Calculated properties

Within r2SCAN+rVV10, GeCl₄ adsorbed on Si(111)-(1×1)-H with monolayer H termination of the top Si atoms (molecular adsorption, coverage 0.87 nm⁻²) is found to have a shortest nonbonded distance from Cl of the adsorbed species to H of the substrate surface of 3.12 Å and a maximum change in Ge–Cl bond length upon adsorption of 0.003 Å.